With SevenNet-l3i5 (machine-learned potential), we obtain for cubic perovskite rubidium lead bromide a bulk modulus of 19 GPa.
With PET-OMat-S (machine-learned potential), we obtain for Al2 As3 Ga1 (P-3m1) a volume of 19.0 Å³/atom.
Calculations on Cd1 Mg4 O5 (Immm) with DFT-LDA yield a volume of 9.9 Å³/atom.
Calculations on Mo5 N8 W3 (P-6m2) (-0.75% biaxial strain in the (0001) plane) with r²SCAN yield a volume of 10.0 Å³/atom.
Calculations on PbHgS2 (P-4m2) with HSE yield a theoretical smallest direct gap of 1.678 eV.
Calculations on Mn3 Re3 Sn2 (Pm) with DFT-LDA yield a mean distance from the Re site to its first shell of neighbours of 2.769 Å.
With GGA-PBEsol, we obtain for HfZrSe4 (Cmmm) (on the lattice of HfTiSe4) a mean distance to the nearest neighbour of 2.561 Å and a mean distance from the Zr site to its 6 nearest neighbours of 2.589 Å.
With LDA (VWN), we obtain for CuInTe2 (C2/m) a density of states within about 0.2 eV of the Fermi level of 0.664 states/eV per atom and a mean Fermi velocity of 5.832 10⁵ m/s.
Calculations on HfSnS2Se2 (P3m1) (-1.5% biaxial strain in the (0001) plane) with r2SCAN+rVV10 yield an energy relative to the unstrained cell of 5.739 meV/atom and a mean in-plane stress, positive in tension of -2.526 GPa.
With GGA-PBE, we obtain for Cd1 Hg2 Te3 (Imm2) a density of 6.754 g/cm³, a mean distance to the nearest neighbour of 2.874 Å, a lattice constant a of 4.712 Å, a lattice constant b of 14.11 Å, a lattice constant c of 6.631 Å and a mean distance from the Cd site to its 4 nearest neighbours of 2.870 Å.
With PBE0@PBE, we obtain for Mg1 S1 Se3 Zn3 (Pm) (-1% biaxial strain in the (001) plane) a theoretical band gap of 3.37 eV.
Calculations on rock-salt PbSe (Fm-3m) (-1.6% biaxial strain in the (001) plane) with HSE yield a theoretical smallest direct gap of 0.771 eV. In experiments on unstrained PbSe (rocksalt, Fm-3m), the smallest direct gap is 0.29 eV (300 K, direct).